Simulation summary

| Compound | System | Theory | Length of the vanadium–oxygen bond to the ligand [Å] | Bond length from V to the ligand's OH [Å] | Vanadium–oxo bond distance [Å] | d_min(V–OH2) [Å] | V–H2O bond length (max) [Å] |
|---|---|---|---|---|---|---|---|
| [VO(H₂O₂)(O₂)(H₂O)₃]⁺ dissolved in water | distorted pentagonal bipyramidal, singlet, ligand bound by 2 O and 1 OH, protonated at O and coordinated O; ligand, in any protonation state: peroxide | B3LYP-D4/C-PCM with no outer waters | 1.836 | 2.269 | 1.577 | 2.062 | 2.222 |